{"compound": "loss of one H atom from adsorbed CH₃CH₂I to the Ir(111) surface, leaving CH₃CHI* and H*, at a chlorine precoverage of 7.8 atoms per nm²", "system": "simulation cell of 1.03 nm² in the surface plane", "method": "harmonic transition-state theory on rev-vdW-DF2", "remark": "this method missed its lab check on clean surfaces' barriers; the barrier may be too high, as the path starts above the reactants' lowest state; the layer rearranges into a higher form than its reference, and a lower one may exist; the search may have missed a lower arrangement of the layer", "log10 of the forward rate constant in s⁻¹ (200 °C)": -2.5, "log10 of the forward rate constant in s⁻¹ (300 °C)": 0.1, "log10 of the forward rate constant in s⁻¹ (400 °C)": 1.9, "log10 of the backward rate constant in s⁻¹ (300 °C, per site at unit coverages)": 6.7, "log10 of the reaction probability per collision from the gas (300 °C, if the layer doesn't block it)": -13.2}
{"compound": "pristine Cu₂O (111) facet", "system": "surface Cu atom (bonded to O, and to Cl of the adsorbate; 0.7 Å below the adsorbate-free surface's top heavy atom; Cu-O 1.85 Å, Cu-adsorbate Cl 2.10 Å) beside reacted Si(nPr)Cl3 (split into C3H7Cl2Si (on Cu and O) and Cl (on Cu)), adsorbed at a surface density of 0.81 × 10¹⁴ per cm²", "method": "r2SCAN ΔSCF on r2SCAN+rVV10 geometries", "remark": "its lab check passed, but had no case like this; another termination may be more stable; the surface is metastable, as it has a lower form; includes a rearrangement of the slab; other products may be lower; less sure for a transition metal in a compound", "core-level Cu 2p3/2 binding-energy shift (relative to the substrate's own line) [eV]": 0.30, "initial-state part of the Cu 2p3/2 shift (relative to the substrate's own line) [eV]": 0.12, "final-state (screening) part of the Cu 2p3/2 shift (relative to the substrate's own line) [eV]": 0.18}